{"formula": "orthorhombic Pd3S", "sg": "Cmcm", "case": "r2SCAN-relaxed structure, b < c < a", "xc": "LAK", "G/A (ballistic) across (001) [×10¹⁵ S/m²]": 0.217, "G/A (ballistic) across (100) [×10¹⁵ S/m²]": 0.329, "G/A (ballistic) across (010) [×10¹⁵ S/m²]": 0.171, "G/A (ballistic) across (110) [×10¹⁵ S/m²]": 0.253, "G/A (ballistic) across (101) [×10¹⁵ S/m²]": 0.270, "G/A (ballistic) across (011) [×10¹⁵ S/m²]": 0.188}
{"formula": "Ir(acac)3 adsorbed on Ir(111) precovered with 1.2 acac per nm²", "case": "1.61 nm² cell, acac: acetylacetonate", "xc": "rev-vdW-DF2", "net Bader charge of the adsorbate [e]": -0.52, "change in surface work function after adsorption [eV]": -1.01, "top harmonic vibrational frequency of the adsorbed species [cm⁻¹]": 3174}
{"formula": "loss of H⁺ and H2O from [Ce(C2H3O2)(H2O)7]²⁺ to give [Ce(C2H3O2)(OH)(H2O)5]⁺ in aqueous solution", "case": "ligand, in any protonation state: acetate", "xc": "r²SCAN-D4/SMD//B3LYP-D4 with no outer waters and a literature proton hydration energy", "remark": "the same calculation in ωB97M-V/SMD missed its lab check; the method's mean absolute error on like measurements is 4.0 log units; Ce's f orbital was held fixed, which can move it by several kJ/mol", "ionisation constant pKa at 25 °C": 8.6}
{"formula": "gas-phase dissociative ionization e⁻ + SiF2(OEt) → SiF2⁺ + OEt + 2 e⁻", "xc": "ωB97M-V//ωB97X-D3(BJ)", "remark": "not checked against measurements; a structure keeps a stray imaginary mode", "thermochemical threshold at 0 K [eV]": 13.39}
{"formula": "monoclinic InAl7N8", "sg": "Cm", "case": "As replacing N, ordered alloy, Wyckoff position 2a, coordinated by 4 Al at an average distance of 1.94 Å, chemical potentials referenced to the elemental phases", "xc": "rev-vdW-DF2 with HSE06 band edges", "remark": "not checked against measurements", "E_form (EF at midgap) [eV]": 4.20, "thermodynamically stable charge state at EF = E_VBM + Eg/2 [e]": 0.00}
{"formula": "gas-phase dissociative electron attachment e⁻ + SiMe3(NHMe) → SiMe3 + NHMe⁻", "xc": "r²SCAN-D4//ωB97X-D3(BJ)", "remark": "not checked against measurements", "thermochemical threshold at 0 K [eV]": 3.75}
{"formula": "antipolar orthorhombic (Pbca) ZrO2 with Y on 12.5% of the cation sites and compensating vacancies on 3.12% of the O sites, with the dopants filling adjacent cation planes in turn, normal to the polar phase's c axis", "case": "stress-free, Zr28Y4O62 cell", "xc": "DFT-PBEsol", "remark": "not checked against measurements; the polar phase is strongly distorted", "relative energy (polar Pca2_1 phase = 0) [meV per formula unit]": -0.7}
{"formula": "a bilayer of H-WSTe (S-W-Te from the bottom) on MoSe2 in AbA CaC stacking", "case": "sites lettered from the bottom, anions in capitals, strained to a common lattice", "xc": "optB86b-vdW", "remark": "not checked against measurements; sensitive to the choice of valence shells", "energy measured from that of the AbA BcB registry [meV per unit cell]": 6.73, "distance from the top atomic plane of the lower layer to the bottom atomic plane of the upper layer [angstrom]": 3.088}
{"formula": "an antiparallel bilayer of HfS2 midway between AbC AcB and AbC BaC stacking", "case": "sites lettered from the bottom, anions in capitals, in an applied vertical field D/ε0, positive upward, atoms held fixed", "xc": "DFT (LDA)", "remark": "not checked against measurements", "energy referenced to the AbC AcB stacking order under an external electric field of -2 V/nm [meV per unit cell]": 9.59, "energy referenced to the AbC AcB stacking order under an external electric field of -1 V/nm [meV per unit cell]": 10.08, "energy referenced to the AbC AcB stacking order under an external electric field of -0.4 V/nm [meV per unit cell]": 10.35, "energy referenced to the AbC AcB stacking order under an external electric field of 0 V/nm [meV per unit cell]": 10.53, "energy referenced to the AbC AcB stacking order under an external electric field of 0.4 V/nm [meV per unit cell]": 10.69, "energy referenced to the AbC AcB stacking order under an external electric field of 1 V/nm [meV per unit cell]": 10.93}
{"formula": "wurtzite-structure AlN containing 16.7 at.% zinc and 16.7 at.% titanium relative to total cations", "case": "(0001) monodomain film, in-plane biaxial strain -1%, a single quasi-random Al32Zn8Ti8N48 configuration", "xc": "DFT-r2SCAN", "remark": "not checked against measurements", "33 component of the piezoelectric stress tensor e [C m⁻²]": 1.27, "31 component of the piezoelectric stress tensor e [C m⁻²]": -0.58, "15 component of the piezoelectric stress tensor e [C m⁻²]": -0.28, "effective e31 of a clamped film [C m⁻²]": -1.06}
{"formula": "the aqueous cleavage of the Y-O bond of Y(OH)F(H2O)-OY(OH)2(H2O) (a cluster model of Y2O3) by acid hydrolysis with H3O⁺", "case": "3 further explicit waters, etchant at 1 mol/L, hydrolysis", "xc": "ωB97M-V/SMD//B3LYP-D4", "remark": "this method missed its lab check; the change with temperature is unreliable; the metal has fewer neighbors than in many solids, so may react far more easily than its film; the metal may hold too few waters; ωB97M-V's barriers on metals are below measured ones; forms with a further bridge, which can be much lower, were left out", "activation free energy at 80 °C (largest rise from the reactants or any earlier minimum) [kJ/mol]": 45.8, "log10 of the reaction rate per bond in 1/s from the Eyring equation at 80 °C with 1 M etchant": 6.1, "activation free energy at 160 °C (largest rise from the reactants or any earlier minimum) [kJ/mol]": 48.4, "log10 of the reaction rate per bond in 1/s from the Eyring equation at 160 °C with 1 M etchant": 7.1}
{"formula": "gas-phase TaHF4 fragmenting into TaHF3 and atomic fluorine", "xc": "B2GP-PLYP-D3(BJ)//ωB97X-D3(BJ)", "remark": "not checked against measurements", "ΔE_diss(0 K) [eV]": 6.08}
{"formula": "gas-phase reaction Ag(OEt) → Ag + OEt", "xc": "PBE0-D3(BJ)", "length of the Ag-O bond to the dissociating ligand before dissociation [angstrom]": 2.028, "total bond order to the leaving ligand (Wiberg-Mayer analysis)": 0.65, "inverse compliance constant of the breaking bond [N/m]": 192, "atoms-in-molecules (AIM) charge on the leaving ligand in the reactant [e]": -0.55, "vertical electronic dissociation energy (unrelaxed fragments) [kJ/mol]": 168}
{"formula": "amorphous In-Ga oxide (In:Ga = 2:1)", "case": "O atom (neighbours Ga at 1.87 Å (which has 4 O), In at 2.10 Å (3 O), In at 2.22 Å (6 O), In at 2.56 Å (6 O); 4.02 Å from the defect) at an O vacancy holding one H (charge 0; as H on metal; the missing O was bonded to 2 In and 2 Ga; nearest metals Ga at 1.9 Å, Ga at 2.1 Å, In at 2.2 Å, In at 2.6 Å and Ga at 3.4 Å)", "xc": "HSE06 on r²SCAN geometries", "remark": "not checked against measurements; a learned potential made the glass; it may ionize in a larger cell; this form is never the stable one in HSE06", "¹⁷O Fermi contact term [MHz]": -45.6, "¹⁷O HFC tensor principal value of least magnitude [MHz]": -36.3, "principal ¹⁷O hyperfine coupling constant of intermediate magnitude [MHz]": -36.5, "largest-magnitude principal component of the oxygen-17 hyperfine interaction [MHz]": -64.0}
{"formula": "reaction Ti(N(CH3)2)Cl* → TiCl* + N(CH3)2* on Si-terminated C54-TiSi2(111)", "xc": "rev-vdW-DF2", "d(Ti–N) at the transition state for the bond being cleaved [angstrom]": 2.97, "imaginary frequency of the transition state (magnitude, rigid slab) [cm⁻¹]": 42, "Q_ads^TS (Bader, net) [e]": 0.01, "ΔE_ZPE‡ for the forward reaction [eV]": -0.01}
{"formula": "InGaZnO4 with an amorphous structure", "case": "Zn atom (bonded to 4 O; 2.80 Å from the defect) at an O vacancy holding two H (charge +2; as one H on metal and a hydroxyl; the missing O was bonded to 3 In and 1 Zn; nearest metals Zn at 1.7 Å, In at 2.2 Å, In at 2.3 Å, In at 2.5 Å and Zn at 3.0 Å)", "xc": "LAK on r²SCAN geometries", "remark": "such values missed their lab check; a learned potential made the glass", "C_Q(⁶⁷Zn) [MHz]": 23.1}
{"formula": "Si0.5Ge0.5(100)-(2×1) with its dimer atoms each bearing one H", "case": "etch step (*Ge)2(*SiH)Ge(OH) + H2O(g) → (*Ge)2Ge(OH)2 + *SiH2 (H2O breaking the Ge-Si dimer bond), in-plane supercell area: 1.22 nm2", "xc": "transition-state theory on r²SCAN+rVV10", "remark": "this method missed its lab check on barriers; one random arrangement of the alloy", "base-10 logarithm of the forward rate per unoccupied site in s⁻¹, from the gas at 1 Torr, 25 °C": -14.0, "base-10 logarithm of the forward rate per unoccupied site in s⁻¹, from the gas at 1 Torr, 250 °C": -6.9, "base-10 logarithm of the forward rate per unoccupied site in s⁻¹, from the gas at 1 Torr, 600 °C": -3.1, "log10 of the kinetic constant in s⁻¹ for the adsorbed molecule passing over the barrier at 25 °C": -11.5, "log10 of the kinetic constant in s⁻¹ for the adsorbed molecule passing over the barrier at 250 °C": -1.4, "log10 of the kinetic constant in s⁻¹ for the adsorbed molecule passing over the barrier at 600 °C": 4.0}
{"formula": "amorphous 1:3:2 indium-gallium-zinc oxide", "case": "hydroxyl's O at interstitial H (charge +1)", "xc": "r²SCAN with a full core hole", "remark": "such values missed their lab check; a learned potential made the glass", "onset energy E_onset of the O K absorption edge at 0.25 Mb (average of 16 site values, 1 eV broadening, calibrated against the measured ZnO peak) [eV]": 533.61, "minimum O K-edge absorption onset over 16 sites (cross-section threshold 0.25 Mb, 1 eV broadening, calibrated to the measured ZnO peak) [eV]": 533.09, "photon energy at which the O K-edge absorption cross-section rises to 0.25 Mb (highest of 16 sites, 1 eV broadening, calibrated on the experimental ZnO peak) [eV]": 534.36, "standard deviation (1σ) of the O K-edge absorption onset over 16 sites [eV]": 0.40, "mean O K-edge centroid energy for 16 sites (528–548 eV window, 1 eV broadening, calibrated against the experimental ZnO peak) [eV]": 539.44, "O K-edge XANES centroid energy (min. of 16 sites, range 528–548 eV, broadening 1 eV, calibrated to the expt. ZnO peak) [eV]": 539.06}
{"formula": "beta-trisilicon tetranitride", "sg": "P6_3/m", "case": "S replacing N, on N bonded to 3 Si at 1.73 Å on average, magnetization 1 μB per cell at charge 0 and 0 μB per cell at charge -1", "xc": "DD-r²SCAN", "remark": "one charge is never the lowest (negative U); such values missed their lab check", "free-to-bound emission linewidth at 0 K (electron capture in charge state 0) [eV]": 0.66, "FWHM at 0 K of the luminescence from hole capture by a centre of charge -1 [eV]": 0.64}
{"formula": "polar Pca2₁ phase of Hf0.5Zr0.5O2 with 6.25 cat.% Sr and compensating vacancies on 3.12% of O sites", "case": "fully relaxed at zero stress, one Hf15Zr15Sr2O62 special quasirandom structure, uniform switching path that exchanges the polar and spacer layers", "xc": "r²SCAN+rVV10", "average displacement of the anions with respect to the cations [angstrom]": 0.471, "path-averaged Z* per anion [e]": -1.98}
{"formula": "Ti-N scission by H2SO4 at an oxidized Ti nitride surface (aqueous, cluster model Ti(OH)3-NHTi(OH)3)", "case": "3 additional explicit water molecules, 1 M preassociated etchant, incoming ligand binds to the metal first", "xc": "ωB97M-V/SMD//B3LYP-D4", "remark": "this method missed its lab check; includes the metal's uptake of water; the metal may hold too few waters; forms with a further bridge, which can be much lower, were left out", "ΔG of the reactant complex vs. separated reactants (25 °C) [kJ/mol]": -55.8, "G(TS1) − G(separated reactants) for Ti–O formation at 25 °C [kJ/mol]": -50.1, "G_rel of the 1st intermediate (intact bond, new metal-bound group other than H2O, T = 25 °C, referenced to separated reactants) [kJ/mol]": -96.2, "Gibbs free energy change ΔG on going from the separated reactants to the second TS (Ti–O bond formation) at 25 °C [kJ/mol]": -67.0, "relative Gibbs energy ΔG of INT2 (bond uncleaved, incoming non-water group bound to the metal, 25 °C, separated reactants as zero) [kJ/mol]": -95.8, "product-complex free energy at 25 °C, referenced to the free reactants [kJ/mol]": -135.6}
{"formula": "elemental silicon-I", "case": "Sn-vacancy complex, charge -1, spin 1/2, about C2h symmetry, nucleus: Si with 4 Si at 2.36 to 2.38 Å, 6.69 Å from the atom with the most spin, mean of 2 alike", "xc": "DFT-HSE06", "remark": "sensitive to the k-mesh; the isotropic part lacks core polarization", "A_iso(²⁹Si) [MHz]": 4.76, "²⁹Si dipolar hyperfine coupling T (A∥ = a_iso + 2T) [MHz]": 0.58}
{"formula": "clean (110) facet of Mo", "case": "MoO2Cl2 adsorbed on a full inhibitor layer of 3-hexyne (bound by hexyne → C6H9* + ½ H2; 3.3 per nm²), less one molecule per cell,, 1.54 nm² periodic slab model", "xc": "transition-state theory on r²SCAN+rVV10", "remark": "not checked against measurements; with estimated vibrations", "Arrhenius activation energy for molecular desorption (400 °C) [eV]": 4.59, "log₁₀ of the Arrhenius prefactor for desorption of the intact molecule, in s⁻¹, at 400 °C": 18.2, "base-10 logarithm of the rate constant for desorption of the intact molecule in s⁻¹ at 250 °C": -26.1, "base-10 logarithm of the rate constant for desorption of the intact molecule in s⁻¹ at 400 °C": -16.2, "base-10 logarithm of the rate constant for desorption of the intact molecule in s⁻¹ at 550 °C": -10.0}
{"formula": "an extra La atom in hydrogenated amorphous silicon carbonitride (SiCN:H) with 39% H", "case": "charge +1, mean over cells' lowest sites", "xc": "DFT-r2SCAN", "remark": "this method missed its lab check; the glass is a bond-switching model", "shortest interatomic distance from La [angstrom]": 2.25}
{"formula": "third transition state in the aqueous cleavage of the Si-O bond of Si(NH2)(OH)2-OSiH3 (a cluster model of silicon oxynitride) by acid hydrolysis with H3O⁺", "case": "3 further explicit waters, etchant at 1 mol/L, associative path; at this point: H transfer", "xc": "ωB97M-V/SMD//B3LYP-D4", "Wiberg bond index (WBI) for the Si-O bond to the departing group": 0.44, "net atomic charge of the silicon centre from intrinsic atomic orbitals [e]": 1.86, "intrinsic atomic orbital (IAO) charge of the departing oxygen [e]": -0.90}
{"formula": "zinc-blende aluminum monophosphide", "case": "Ti replacing Al, net charge +1 per defect, number density 1 x 10^20/cm^3, scattering by free charge carriers excluded", "xc": "r²SCAN + T-matrix and Boltzmann transport", "remark": "this method missed its lab check on dopants that give free carriers", "mean phonon-defect scattering rate τ⁻¹ at 1 THz from the mass perturbation VM alone [ns⁻¹]": 0.021, "mean phonon-defect scattering rate τ⁻¹ at 1.5 THz from the mass perturbation VM alone [ns⁻¹]": 0.13, "mean phonon-defect scattering rate τ⁻¹ at 2 THz from the mass perturbation VM alone [ns⁻¹]": 0.51, "mean phonon-defect scattering rate τ⁻¹ at 3 THz from the mass perturbation VM alone [ns⁻¹]": 6.6, "mean phonon-defect scattering rate τ⁻¹ at 4 THz from the mass perturbation VM alone [ns⁻¹]": 28, "mean phonon-defect scattering rate τ⁻¹ at 6 THz from the mass perturbation VM alone [ns⁻¹]": 18}
{"formula": "amorphous 1:3:6 indium-gallium-zinc oxide", "case": "O atom (bonded to 1 In, 1 Ga and 1 Zn at 1.85 to 2.09 Å), pristine, quenched model 1", "xc": "DFT-r2SCAN", "remark": "such values missed their lab check; a learned potential made the glass", "C_Q (e²qQ/h) of ¹⁷O [MHz]": 4.17, "EFG tensor asymmetry": 0.71}
{"formula": "aqueous [Zn(C2H5O7P2)(H2O)4]⁻", "case": "octahedral, singlet, ligand bound by 2 phosphoryl O, protonated at alcohol O and phosphoryl O; ligand, in any protonation state: 1-hydroxyethane-1,1-diphosphonate", "xc": "ωB97M-V/SMD//B3LYP-D4 with no outer waters", "highest occupied orbital eigenvalue εH [eV]": -9.288, "LUMO energy (may be a diffuse state) [eV]": 0.521, "continuum solvation energy [kJ/mol]": -440.5, "dipole moment relative to the centre of mass [D]": 19.95}
{"formula": "rhombohedral InGaZnO4 (R3m) with Sn substituting for 25% of the Ga (3.1×10²¹ dopants per cm³)", "case": "layered Ga/Zn ordering, periodically repeated neutral impurities, r2SCAN lattice of the pure host crystal, spin-orbit coupling not included", "xc": "HSE06 on r²SCAN geometries", "remark": "this method missed its lab check", "theoretical energy gap change due to doping, between the band edges of host character [eV]": -0.561}
{"formula": "elementary step SiClF* → SiF* + Cl* on the Ni-terminated (100) surface of δ-Ni2Si (axes b < a < c)", "xc": "rev-vdW-DF2", "d(Si–Cl) at the transition state for the bond being cleaved [angstrom]": 2.84, "imaginary frequency of the transition state (magnitude, rigid slab) [cm⁻¹]": 56, "Q_ads^TS (Bader, net) [e]": -0.05, "ΔE_ZPE‡ for the forward reaction [eV]": -0.02}
{"formula": "gaseous NiI2", "xc": "ωB97M-V//PBE0-D3(BJ)", "relative energy of the broken-symmetry singlet (triplet = 0) [kJ/mol]": 63.0}
{"formula": "wurtzite AlN", "sg": "P63mc", "case": "Ga on Al's site next to O on N's site, charge -1, atom: O with 3 Al at 1.76 to 1.83 Å, part of the defect", "xc": "r²SCAN ΔSCF", "remark": "such values missed their lab check", "O 1s XPS chemical shift vs. O on the N site (q = +1) [eV]": -3.29, "initial-state component of the O 1s XPS chemical shift, referenced to oxygen substituting for nitrogen in the +1 charge state [eV]": -3.32, "final-state relaxation contribution to the O 1s BE shift (reference: O on the N sublattice at charge +1) [eV]": 0.03}